DFT results

| crystal | system | functional | remark | ΔE‡ relative to the separated reactants [eV] | activation energy from the adsorbed state [eV] |
|---|---|---|---|---|---|
| amorphous SiO2 surface with an OH density of 4.1 nm⁻² | reaction [C2H3O2]* + RuCp2 → C5H5* + [C2H3O2]Ru(C5H5) (RuCp2 = bis(cyclopentadienyl)ruthenium) at a full inhibitor layer of acetic acid (bound by AcOH + OH* → C2H3O2* + H2O; 3.4 per nm²), less one molecule per cell,, lateral cell area: 1.45 nm² | optB88-vdW//r²SCAN+rVV10 | not checked against measurements; from a constrained structure, not a true saddle; one patch of a glass that a learned potential made; the slab has a lower form | 1.94 | 2.77 |